DFT results

With r2SCAN+rVV10, we obtain for a freestanding (111)-oriented monoclinic Hf0.5Zr0.5O2 (P21/c) thin film with a thickness of 5 cation layers (Hf planes alternating with Zr planes, H2O coverage: 2 per 49 Å² cell on each face) (remark: not checked against measurements) an energy above the monoclinic bulk (space group P21/c), with H2O referenced to the free molecule at 0 K of 150.8 meV per cation.

Calculations on the reaction RhCl2* → RhCl* + Cl* on Rh(111) precovered with 9.9 O per nm² (1.01 nm² cell) with harmonic transition-state theory on r2SCAN+rVV10//rev-vdW-DF2 (remark: the same calculation in rev-vdW-DF2 missed its lab check on clean surfaces' barriers; the layer rearranges into a higher form than its reference, and a lower one may exist; the barrier may be too high, as the path starts above the reactants' lowest state; the search may have missed a lower arrangement of the layer; no saddle, and the path may rise further; the slab's lower magnetic state isn't used) yield a log₁₀ of the forward rate constant kf (s⁻¹) at 200 °C of 5.7, a log₁₀ of the forward rate constant kf (s⁻¹) at 300 °C of 7.1, a log₁₀ of the forward rate constant kf (s⁻¹) at 400 °C of 8.0 and a log10 of the site-normalized backward rate constant in s⁻¹ at unit coverages, 300 °C of 12.3.

With r2SCAN, we obtain for Ba3 Pb5 (Cmcm, #63) (r2SCAN-relaxed structure, b < a < c) a ballistic conductance per unit area across the (001) plane of 0.204 ×10¹⁵ S/m², a ballistic conductance per unit area across the (100) plane of 0.171 ×10¹⁵ S/m², a ballistic conductance per unit area across the (010) plane of 0.202 ×10¹⁵ S/m², a ballistic conductance per unit area across the (110) plane of 0.197 ×10¹⁵ S/m², a ballistic conductance per unit area across the (101) plane of 0.183 ×10¹⁵ S/m² and a ballistic conductance per unit area across the (011) plane of 0.205 ×10¹⁵ S/m².

Calculations on the gas-phase dissociative electron attachment e⁻ + GeCl3(OH) → GeCl3 + OH⁻ with ωB97M-V//ωB97X-D3(BJ) (remark: not checked against measurements) yield an Eth (thermochemical, 0 K) of 2.41 eV.

Calculations on cyclo[C(CH2CH3)CH2CH2CHCHCH]* on Mo(321) with rev-vdW-DF2 (remark: this method missed its lab check on binding energies) yield a harmonic Gibbs free energy of adsorption at 10 Pa and 200 °C of -1.61 eV, a harmonic Gibbs free energy of adsorption at 10 Pa and 300 °C of -1.30 eV and a harmonic Gibbs free energy of adsorption at 10 Pa and 400 °C of -1.01 eV.

Calculations on a T-phase (P42/nmc) HfO2 (110) film with 6 layers of metal ions and vacuum on both sides (indexing cell 3.6 Å × 3.6 Å × 5.2 Å, HCl uptake of 2 per 26 Å² per side) with r2SCAN on r2SCAN+rVV10 geometries (remark: not checked against measurements; it may have no barrier to the lower form; the bare film was held to its symmetry; only metastable) yield a ΔE_ads per HCl vs. the bare slab (exothermic if negative) of -1.586 eV.

Calculations on Mg at the Cu/TaN coincidence phase boundary, (111) plane of Cu against the Ta-terminated (0001) plane of WC-type TaN (substituting at the most open Cu lattice site, areal density one solute per 0.66 nm², 4:3 cell matching, rotation angle 30°, TaN in-plane strains of -0.6% and -0.6%) with r2SCAN (remark: not checked against measurements; an idealized interface, with no sites tried inside the TaN) yield a solute binding energy relative to a substitutional site in bulk Cu, negative if bound of 0.20 eV.

Calculations on the decomposition of surface-bound CH2CH2I to surface-bound C2H4 and iodine adatom on Ir(111) with optB88-vdW//rev-vdW-DF2 (remark: not checked against measurements) yield an energy change of the surface reaction, each species adsorbed on its own of -1.37 eV.

Calculations on an adsorbed Pt monomer on clean NiSi(010) (Miller indices referred to the Pnma cell with shortest edge b) with rev-vdW-DF2 (remark: the same calculation in r2SCAN+rVV10 missed its lab check on barriers; probably depends on the cell's size; the thin slab distorts; the surface is metastable, as it has a lower form) yield a hopping diffusion barrier E_hop along the lowest-barrier direction of 0.648 eV and a surface migration energy by the hopping mechanism, second easiest direction of 2.168 eV.

With RPBE + dilute-defect thermodynamics, we obtain for the point defect Au_i in Al1 Au1 (P2_1/m, #11) (most favourable hollow-site position identified, excluding dumbbell configurations, for the cell choice with β = 92°) (remark: not checked against measurements) an effective formation energy at 300 °C in the stoichiometric crystal of 1.64 eV, an apparent activation energy of defect formation at 300 °C for a 0.2 at.% Al excess of 1.99 eV and an apparent activation energy of defect formation at 300 °C for a 0.2 at.% Au excess of 1.09 eV.

With r2SCAN, we obtain for N at the coincidence interface of W(001) with TiN(001) (most stable site, one solute atom per 0.80 nm², matched at 8:9 surface cells, rotated by 45°, TiN strained by -0.2% and -0.2%) (remark: an idealized interface, with no sites tried inside the TiN) a closest N-W separation at the solute atom of 1.94 angstrom, a closest N-Ti separation at the solute atom of 2.21 angstrom, a Bader charge of the N solute of -1.57 e and an atomic volume of the N solute (Voronoi) of 11.0 Å3.

With PBEsol + transition-state theory with r2SCAN vibrations, we obtain for a single calcium atom adsorbed on the Al-terminated (112) facet of I4/mmm-structured Al4Ca (bulk-truncated surface, most stable termination) (remark: the same calculation in r2SCAN missed its lab check on pure metals' adatoms) a log10 of the defect diffusion coefficient along [-110] in cm²/s at 300 °C of -7.9, a base-10 logarithm of the surface mass-transport coefficient δD in cm³ s⁻¹ in the [-110] direction at 100 °C, stoichiometric material of -32.2, a base-10 logarithm of the surface mass-transport coefficient δD in cm³ s⁻¹ in the [-110] direction at 300 °C, stoichiometric material of -23.7 and a base-10 logarithm of the surface mass-transport coefficient δD in cm³ s⁻¹ in the [-110] direction at 400 °C, stoichiometric material of -21.3.

With r2SCAN, we obtain for the antiphase boundary on (110) in RhAl (Pm-3m) (with a shift of 1/2[1-11], after sliding sideways from the ideal structure, under 3% tensile strain along the plane's normal, counting the work against that constant stress) (remark: rough) an expansion normal to the fault plane of 0.22 angstrom.

Calculations on gaseous AlMe2Cl (name: chlorodimethylaluminium (DMAC)) with r2SCAN-D4//ωB97X-D3(BJ) (remark: not checked against measurements) yield an adiabatic electron affinity Eea of 0.45 eV and an anion vertical detachment energy of 1.35 eV.

With ωB97M-V//ωB97X-D3(BJ), we obtain for gaseous MnMe(CO)⁻ (anion of: carbonyl(methyl)manganese) (remark: spin-contaminated) a GS spin multiplicity of 4.

With r2SCAN, we obtain for the point defect Ge_Mg in rutile MgF2 an unpaired electron number in the q = +2 state of 0.0, an unpaired electron number in the q = 0 state of 0.0, an unpaired electron number in the q = -1 state of 1 and a local magnetic moment on the Ge atom in charge state -1, within its PAW sphere of 0.40 μ_B.

With LAK on r2SCAN geometries, we obtain for an O atom (bonded to 2 Ga and 2 Zn; to 2 Ga and 1 Zn without the defect; 2.70 Å from the defect) at interstitial H (charge -1; as H on metal; nearest metals Zn at 1.6 Å, Zn at 1.8 Å, Ga at 2.8 Å, Ga at 2.9 Å and Ga at 3.1 Å) in non-crystalline Ga-Zn oxide of metal composition Ga:Zn = 1:2 (remark: such values missed their lab check; a learned potential made the glass; usually not the lowest form at this charge) a ¹⁷O quadrupole coupling constant (C_Q) of 3.86 MHz.

Calculations on the Hf(0001)/w-Al0.75Sc0.25N(0001)/Hf(0001) junction in short circuit (thickness: 8 cation planes, alloy ordering: zigzag chains of the minority cation, electrodes: hcp Hf strained to the film, domain state: single) with PBEsol with a finer k-mesh on r2SCAN+rVV10 geometries (remark: the same calculation in HSE06 missed its lab check; an interface reacted) yield an electron SBH at the interface on the tail side of the polarization vector of 0.79 eV, an n-type SBH (polarization into the interface) of 1.51 eV, a p-type SBH (polarization away from the interface) of 2.84 eV and a Schottky barrier for holes ΦBp (P toward the contact) of 2.12 eV.

With HSE06 on r2SCAN geometries, we obtain for an O atom (bonded to 1 In, 1 Ga and 2 Zn; 3.17 Å from the defect) at interstitial H (charge -1; as a hydroxyl; nearest metals Ga at 2.6 Å, Zn at 2.6 Å, Zn at 2.8 Å, In at 2.9 Å and In at 3.1 Å) in amorphous-phase InGaZnO4 (remark: such values missed their lab check; a learned potential made the glass; metals trap two of the electrons, and in HSE06 such forms are almost never as stable as charge +1) a ¹⁷O quadrupole coupling constant (C_Q) of -2.57 MHz.

With LDA, we obtain for wurtzite AlN doped with 8.33% Y on the cation sites ((0001) epitaxial film, +1% biaxial strain, alloy modeled by one Al44Y4N48 SQS) (remark: not checked against measurements) a stiffened longitudinal acoustic velocity along c of 9.75 km/s.

With r2SCAN+rVV10, we obtain for O(ads) on H-precovered Ru(0001) (fcc-site H, θ_H = 1 ML) (coverage 0.99 per nm², reacted: OH (with H from the surface, on Ru)) (remark: not checked against measurements; other products may be lower) an energy of reactive adsorption from the gas phase, negative for exothermic adsorption of -4.90 eV.

With r2SCAN-D4//ωB97X-D3(BJ), we obtain for the dissociative (e,2e) reaction of gas-phase NF2Cl leading to neutral NF2 and the Cl⁺ ion (remark: not checked against measurements) an Eth (thermochemical, 0 K) of 14.47 eV.

With r2SCAN, we obtain for Al (Fm-3m, #225) (tensile axis [111], superimposed isotropic tension held at 2 GPa, remaining stresses relaxed, with the hydrostatically expanded crystal as the stress and strain reference) a bond length d of the most stretched Al–Al pair at a tensile strain of 12.5% of 3.063 angstrom and a bond length d of the most stretched Al–Al pair at a tensile strain of 15% of 3.111 angstrom.

Calculations on YNi4Si (Cmmm) ((011) top surface, current in that plane and perpendicular to [100], single crystal with fully diffuse surfaces, with the a axis shorter than b) with r2SCAN + a Boltzmann size-effect model (remark: not checked against measurements; its bulk resistivity comes from a calculation that missed its lab check) yield a square-wire resistivity at 295 K and 5 nm linewidth of 33.1 micro-ohm cm, a square-wire resistivity at 295 K and 10 nm linewidth of 22.6 micro-ohm cm and a square-wire resistivity at 295 K and 20 nm linewidth of 17.3 micro-ohm cm.